Ag2MgFe2S5 in Cmc21, anion: S by r2SCAN → reaction energy for hydrolysis to H2S -0.65 eV per H₂O